Computed values

At the r2SCAN+rVV10 level, a Cl atom (in Cl4Ta; bonded to Ta; accepting an H bond from O) of the adsorbed product of the step O-H* + TaCl5 → O-TaCl4* + HCl on hydroxylated monoclinic HfO2(001), with 7.6 bridging OH per nm² (coverage 0.95 per nm²) (remark: the product may have lower forms) shows a bond distance R(Cl–Ta) of 2.41 Å, a H···A distance as acceptor A in O–H···A of 2.53 Å and a z − z(top heavy atom of the adsorbate-free surface) of 2.7 Å.